DFT results

According to B3LYP-D4/C-PCM with no outer waters, the dication [Au(NH3)3(OH)]²⁺ in water (square-planar coordination, spin singlet) has a shortest bond length from Au to ammonia of 2.048 Å, a longest bond length from Au to ammonia of 2.071 Å and an Au–OH distance of 1.976 angstrom.